We ran DFT-PBEsol on MgTlInSnS$_{4}$ in No. 23 (remark: doubtful: the cell and its end members may not have kept one structure) and found that its ΔE$_{mix}$ vs. I-42m MgTl$_{2}$SnS$_{4}$ and I-42m MgIn$_{2}$SnS$_{4}$ is 1.049 meV atom⁻¹.